First-principles data

| Compound | Space group | Case | Theory | Remark | La self-force constant along the softest principal axis [eV/Å²] | on-site IFC of La (intermediate axis) [eV/Å²] | on-site spring constant k_max of lanthanum in the direction of greatest stiffness [eV/Å²] |
|---|---|---|---|---|---|---|---|
| 3C-SiC | F-43m | substitutional La impurity at the Si site, uncharged, spin magnetic moment 1 μ_B | DFT-PBEsol | from a small supercell, whose images affect the defect strongly; sensitive to a small gap between the defect's levels | 14.3 | 14.3 | 21.7 |
| zinc-blende GeSi | F-43m | La on Ge's site, ordered model, charge -1, La relaxed off the site, like an interstitial beside a vacancy | DFT-PBEsol | from a small supercell, whose images affect the defect strongly; rough, as an atom is too loosely held to be harmonic | 4.6 | 4.9 | 13.1 |